First-principles data

Calculations on Li3GaI4 (space group I4/mmm) with PBEsol yield a volume of 28.0 A^3/atom.